crystal	space group	method	result
ZrDyLiS4	No. 74	r2SCAN shifted to the HSE06 gap	refractive index at long wavelengths 2.46; electronic permittivity 6.03; refractive index at 589 nm 2.73; birefringence at long wavelengths 0.122; birefringence at 589 nm 0.262; onset of direct absorption at 1 per μm 2.25 eV
C9H17NO3	No. 4	r2SCAN+rVV10 shifted to the HSE06 gap	refractive index at 589 nm (at 7° from c) 1.57; refractive index at 589 nm (along b) 1.58; refractive index at 589 nm (nearly perpendicular to the bc plane) 1.61